We ran r2SCAN ΔSCF on an osmium substitutional on aluminum in alpha-Al2O3 (charge -1, atom: O with 3 Al at 1.79 to 1.93 Å and 1 Os at 2.09 Å, 2.1 Å from the defect) (remark: such values missed their lab check) and found that its binding-energy shift of the O 1s photoemission peak from its position in the defect-free material is -0.88 eV, its initial-state contribution to the O 1s core-level shift relative to the perfect crystal is -0.65 eV and its final-state term of the O 1s CLS (referenced to the defect-free bulk) is -0.23 eV. When the aqueous cleavage of the Si-Ge bond of SiH2(OH)-Ge(SiH3)3 (a cluster model of SiGe) by HF2⁻ (3 further explicit waters, etchant at 1 mol/L, associative path) is calculated with ωB97M-V/SMD//B3LYP-D4 (remark: this method missed its lab check; no saddle was found, so a constrained structure stands in for it), the Gibbs free energy of the first transition state (Si-F bond formation) relative to the separated reactants at 25 °C is 62.1 kJ/mol.